cubic Ni (No. 225), free-standing (111) nanofilm (thickness 1.4 nm), 7-atomic-layer-thick film; r²SCAN on rescaled PBEsol geometries; max. site magnetic moment 0.81 Bohr magnetons; min. on-site moment μ_min (negative if antiparallel to μ_max) 0.73 Bohr magnetons; Σμ_i over all atoms in the 7-atom cell 5.42 Bohr magnetons
surface reaction AlCl3* → AlCl2* + Cl* on aluminum-terminated Al3Ti(110) precovered with 3.6 CH3CH(CH3)O/nm², 1.4 nm² surface supercell; r²SCAN+rVV10//rev-vdW-DF2 (remark: the same calculation in rev-vdW-DF2 missed its lab check on clean surfaces' barriers; the layer rearranges into a higher form than its reference, and a lower one may exist; no saddle was found on the path); highest energy on the proposed pathway, relative to the vapor-phase reactant -1.94 eV; adsorbate-induced change in the proposed pathway's maximum energy with respect to the clean surface (gas reference) -0.09 eV
free-standing (101) slab of tetragonal (P42/nmc) HfO2 with 5 cation layers, indexed with a = 3.6 Å, b = 3.6 Å, c = 5.2 Å, coverage of 1 HCl per 45 Å² on each surface; PBEsol on r²SCAN+rVV10 geometries (remark: not checked against measurements; the bare film is only metastable); [E(slab + n HCl) − E(bare slab) − n E(HCl)]/n -1.962 eV
3C-SiC, substitutional Be impurity at the Si site (Be_Si), 3C polytype, charge 0, spin 1, about C2v symmetry; PBEsol on HSE06 geometries; integrated spin density summed over all Be sites 0.11 electrons; integrated spin density summed over all C sites 1.73 electrons; integrated spin density summed over all Si sites 0.16 electrons
amorphous Ga-Zn-O with Ga:Zn = 2:1, O atom (bonded to 1 Ga and 2 Zn; 2.75 Å from the defect) at interstitial H (charge +1; as a hydroxyl; nearest metals Ga at 2.3 Å, Zn at 2.6 Å, Zn at 2.6 Å, Ga at 3.1 Å and Zn at 3.1 Å); LAK on r²SCAN geometries (remark: such values missed their lab check; a learned potential made the glass); nuclear quadrupole coupling constant C_Q of ¹⁷O -5.02 MHz
elementary step CH2CHNCCH2* → CH2CNCCH2* + H* at the Co/Si-terminated (110) surface of CoSi2; RPBE//rev-vdW-DF2; transition-state energy relative to the gas-phase reactant -0.71 eV
exchange reaction SnH3Cl(g) + SiH4(g) → SnH4(g) + SiH3Cl(g); ωB97X-D3(BJ); r_Si–Cl (new bond in product 2) 2.05 Å; Mayer bond index for the Si-Cl bond formed in the second product 1.13; q(Si) (Hirshfeld, second product) 0.34 e
reaction AlF2I* → AlF2* + I* on Al-terminated D023-ZrAl3(110); rev-vdW-DF2 (remark: this method puts whole depositions too far uphill); reaction energy at infinite separation of the adsorbed species 0.01 eV
amorphous In-Ga-O with In:Ga = 3:1, O atom (bonded to 3 In; to 4 In without the defect; 2.73 Å from the defect) at an O vacancy with one H 3.2 Å away (charge -1; as H on metal; the missing O was bonded to 4 In; the metals nearest to the vacant site are In at 1.8 Å, In at 1.8 Å, In at 2.4 Å, In at 3.8 Å and In at 3.8 Å); r²SCAN (remark: such values missed their lab check; a learned potential made the glass; metals trap two of the electrons, and in HSE06 such forms are almost never as stable as charge +1); nuclear quadrupole coupling constant C_Q of ¹⁷O 4.97 MHz; ηQ 0.22
amorphous In-Ga-Zn oxide (In:Ga:Zn = 5:1:3), O atom (bonded to 1 In and 3 Zn; 2.97 Å from the defect) at an O vacancy holding one H (charge -1; as H on metal; the missing O was bonded to 2 In, 1 Ga and 1 Zn; nearest metals Ga at 1.8 Å, In at 2.1 Å, In at 2.2 Å, Zn at 2.2 Å and In at 3.5 Å); r²SCAN (remark: not checked against measurements; a learned potential made the glass; it may ionize in a larger cell; metals trap two of the electrons, and in HSE06 such forms are almost never as stable as charge +1; without the cell's charged background, about 0.2 eV higher per unit of positive charge; with the core hole its sign may differ); O 1s BE shift (initial state only) vs. mean O BE of the defect-free film -0.06 eV; defect-induced initial-state shift in the O 1s binding energy of the same atom -0.17 eV
diamond(100)-(2×1), with one H on each dimer atom, after adsorbing 15.8 O per nm², surface unit cell of 1.01 nm²; HSE06//r²SCAN+rVV10 (remark: r2SCAN+rVV10 missed its lab check on level shifts); E_VBM − E_vac for the upper half of the slab -6.73 eV; lowest empty level of the top half of the slab, measured from vacuum -0.96 eV
interstitial C near SiO2 on the (0001)/(000-1) faces of 4H-SiC, model 3, interface 1 of 4H-SiC(0001) (Si face) with SiO2, 1.5 Å into the 4H-SiC, 2 C + 1 Si neighbours bonded for q = +2, 1 C + 3 Si for q = -2; HSE (remark: one site in one model); net spin magnetic moment in charge state +2 0.00 Bohr magnetons; minimum bond length at the C atom (C–C bond), charge state +2 1.467 Å; IAO charge of the C atom, charge state +2 -0.14 e
surface step Ru(acac)2(CO)2* → Ru(CH3C(O)CHC(CH2)O)(acac)(CO)2* + H* on a slab of Ru(0001) carrying 13.2 preadsorbed Al atoms per nm², 1.59 nm² cell, acac: acetylacetonate; harmonic transition-state theory on rev-vdW-DF2 (remark: this method missed its lab check on clean surfaces' barriers; the surface itself rearranges; the search may have missed a lower arrangement of the layer; may be too fast, as any rise to the separated fragments isn't counted); log10(kf/s⁻¹) at 200 °C -0.6; log10(kf/s⁻¹) at 300 °C 1.9; log10(kf/s⁻¹) at 400 °C 3.7; log₁₀ of the surface reaction probability per collision from the gas phase at 300 °C 0.0
amorphous In-Zn-O with In:Zn = 5:1, hydroxyl's H at interstitial H (charge -1; with two electrons trapped on metals); r²SCAN (remark: such values missed their lab check, which had only other elements; a learned potential made the glass; most sites may ionize in a larger cell; some sites aren't minima in HSE06; most sites include a lasting rearrangement of the glass; most sites are probably less stable than at charge +1); unsigned quadrupolar coupling C_Q of the ²H nucleus, average of the 4 sites where its oxygen atom has bonds to 1 In and 1 Zn 0.230 MHz
Ag(111) + 6.9 Br/nm² (adsorbed on the bare surface), reaction Br(g) → Br(surface), surface unit cell of 0.86 nm²; r²SCAN+rVV10 (remark: this method missed its lab check; a rebuilt layer, which a real surface needn't reach); ΔEr averaged over coverage from 0 to this value -2.86 eV
α-Al2O3 (R-3c), Mg on Al's site next to Zr on Al's site, charge -1, spin 1/2, about C1 symmetry, nucleus: Al with 6 O at 1.84 to 2.01 Å, 3.52 Å from the atom with the most spin; PBEsol on HSE06 geometries (remark: the isotropic part lacks core polarization); isotropic ²⁷Al HFCC 27.7 MHz; ²⁷Al dipolar hyperfine coupling b (A∥ = a_iso + 2b) 1.45 MHz
wurtzite GaN, substitutional Mg impurity at the Ga site adjacent to a substitutional Zn impurity at the Ga site (Mg_Ga–Zn_Ga), defect charge -1, electron spin 1/2, point symmetry ~C1; DD-PBE0 on HSE06 geometries; integrated spin density summed over all Ga sites -0.01 electrons; integrated spin density summed over all Mg sites 0.01 electrons; integrated spin density summed over all N sites 0.95 electrons; integrated spin density summed over all Zn sites 0.04 electrons
wurtzite AlN (No. 186), substitutional Hf impurity at the Al site adjacent to a substitutional Si impurity at the Al site (Hf_Al–Si_Al), charge -1, spin 1/2, about Cs symmetry, nucleus: N with 1 Si at 1.87 Å and 3 Al at 1.90 to 1.92 Å, 3.95 Å from the atom with the most spin, mean of 2 alike; r²SCAN on HSE06 geometries (remark: in a test radical the isotropic part was over 25% off the all-electron value); ¹⁴N isotropic hyperfine coupling constant 13.1 MHz; axial part b of the ¹⁴N hyperfine interaction (A∥ = a_iso + 2b) 1.20 MHz
beta-Ga2O3 (C2/m), Hf on Ga's site next to Li on Ga's site, charge +1, spin 1, on the Ga site with 4 O at a mean 1.84 Å and the Ga site with 6 O at a mean 2.00 Å, about C1 symmetry, nucleus: Ga with 6 O at 1.92 to 2.09 Å, 2.02 Å from the atom with the most spin; DD-PBE0 on HSE06 geometries (remark: the isotropic part lacks core polarization); isotropic hf interaction constant a of ⁶⁹Ga -31.6 MHz; dipolar hyperfine coupling T(⁶⁹Ga) (A∥ = A_iso + 2T) -0.31 MHz
protonolysis reaction BBr3(g) + H2O2(g) → BBr2OOH(g) + HBr(g); ωB97M-V//ωB97X-D3(BJ); ΔHr(T = 298 K) -62.8 kJ/mol; Gibbs free energy change for the reaction at 100 °C and 1 bar -60.4 kJ/mol; Gibbs free energy change for the reaction at 200 °C and 1 bar -60.0 kJ/mol; Gibbs free energy change for the reaction at 300 °C and 1 bar -59.7 kJ/mol; Gibbs free energy change for the reaction at 400 °C and 1 bar -59.4 kJ/mol
Ge(110), with one H on each top Ge atom, after replacing 8.8 H per nm² by Cl, removal of one surface atom as GeCl2(g), 1.36 nm² cell; r²SCAN+rVV10 (remark: not checked against measurements; an upper bound); energy of removal at the most favourable site found, using surface ligands where any are needed 2.23 eV
O vacancy near the interface in HfO2/SiO2/Si(110), in a-SiO2, 1.2 Å from the Si(110)/SiO2 interface (top Si face, interface 1), site bonded to 2 Si; HISS (remark: one site in one model; the defect moves or rebonds away from this site; not converged with the cell's size; the same calculation in HSE06 missed its lab check); disproportionation energy U_eff for 2 D^q → D^(q+1) + D^(q−1), q = +1 -1.09 eV; disproportionation energy U_eff for 2 D^q → D^(q+1) + D^(q−1), q = 0 2.73 eV
uncovered (111) face of copper, band of the antisymmetric deformation of CH3 bonded to N (the lower in wavenumber of 2 such; one mode per cell) at the reacting site after the step SiMe3(NMe2) → SiMe3* + NMe2*, 0.9 nm² supercell; r²SCAN+rVV10 (remark: not checked against measurements; the product may have lower forms); IR intensity per cell with the field normal to the surface 0.0 km/mol
monoclinic ZrO2, substitutional F impurity at the O site adjacent to a substitutional F impurity at the O site (F_O–F_O), charge +1, spin 1/2, on the O site with 3 Zr at a mean 2.09 Å and the O site with 3 Zr at a mean 2.09 Å, about C1 symmetry, nucleus: F with 3 Zr at 2.20 to 2.29 Å and 1 O at 2.49 Å, part of the defect, 2.21 Å from the atom with the most spin; DD-PBE0 on HSE06 geometries; isotropic ¹⁹F hyperfine coupling constant -2.82 MHz; axial component b of the fluorine-19 hyperfine interaction (A∥ = a_iso + 2b) 8.31 MHz; Voronoi spin population of the atom 0.014 electrons
OH-terminated amorphous SiO2 (4.1 OH nm⁻²), band of the antisymmetric C-H stretch of CH3 bonded to Si (4 modes per cell) at the reacting site after the step O-H* + SiMe3(NC4H8) → O-SiMe2(NC4H8)* + CH4, 1.5 nm² supercell; rev-vdW-DF2 (remark: one small patch, and a learned potential made the glass; the product may have lower forms); ⟨d⟩ of the stretching bonds 1.102 Å
bare bixbyite In2O3(111), surface In atom (bonded to 5 O, and to Cl of the adsorbate; 0.9 Å below the adsorbate-free surface's top heavy atom; one of 2 alike) beside reacted HCl (split into Cl (on In) and H (on O)), coverage 0.56 per nm²; r²SCAN ΔSCF on r²SCAN+rVV10 geometries (remark: its lab check passed, but had no case like this; its calibration, in a metal, may not carry over; other products may be lower); binding energy Eb of the indium 3d5/2 level with respect to the vacuum level of the surface without adsorbates (calibrated to one measured line) 449.60 eV
Pt (Fm-3m), Ag on Pt's site at the 1/2⟨110⟩ edge dislocation, Burgers vector 1/2⟨110⟩, line along ⟨112⟩, glide plane (111), one defect per 9.6 Å of line; RPBE on PBEsol geometries (remark: the same calculation in r2SCAN missed its lab check in other metals); segregation energy to the dislocation, sign chosen so that positive means attraction 0.29 eV
H-covered Si(110) (one H on each first-layer Si) after incorporating 1.6 HCl units per nm² of surface, recoil ejection of SiHCl2 from the surface, SiHCl2 recoiling as a unit along the outward normal, bound to the surface by 1 Si–Si bond, its Si initially 1.09 Å below the uppermost atom, 1.25 nm² supercell at 0 K; r²SCAN; length of its Si-Si bond to the surface (before the kick) 2.36 Å; mean Si-Cl bond length within the group before the kick 2.06 Å; Si-H bond length within the group before the kick 1.48 Å; total QTAIM charge of the group prior to recoil -0.25 e
SiO2 on a Si(001) substrate, Si dangling bond (backed by three Si, a model of the Pb1 centre) near the interface, 0.6 Å into the Si from interface 2, total charge 0, reaction: Si-H + H2S → Si-SH + H2; RPBE (remark: one path at one site in one model; the reactants have a lower arrangement; not checked against measurements); EIS − [E(neutral passivated site) + E(H2S, gas)] 1.96 eV
m-Hf0.5Zr0.5O2 (001) slab in vacuum (P21/c, 6 cation layers), Hf and Zr in alternate planes, 2×1 cell, bare, doped with 1 Si for Hf per 53 Å² cell, dopants in the outermost cation layer at the face with the lower vacuum level before doping; r²SCAN on r²SCAN+rVV10 geometries (remark: not checked against measurements; includes a lasting rearrangement of the host); silicon doping energy ΔE for film + SiO2 (α-cristobalite) → doped film + HfO2 (monoclinic) -0.362 eV per Si; ΔE_vac(doped) − ΔE_vac(undoped), both taken as the originally higher-E_vac face minus the originally lower one -0.79 eV
gas-phase dissociative ionization e⁻ + TiH(vinyl)3 → TiH(vinyl)2 + C2H3⁺ + 2 e⁻; B2GP-PLYP-D3(BJ)//ωB97X-D3(BJ) (remark: not checked against measurements); minimum energy thermochemically required for the reaction at 0 K 11.55 eV
the aqueous cleavage of the Si-O bond of Si(OH)2F-OSi(OH)3 (a cluster model of SiO2) by water, 4 further explicit waters, in pure water, associative path; r²SCAN-D4/SMD//B3LYP-D4 (remark: this method missed its lab check); ΔG‡ at 25 °C (maximum rise in G from the reactants or any prior minimum) 50.6 kJ/mol; log10 of the Eyring rate constant per bond (s⁻¹) in pure water at 25 °C 3.9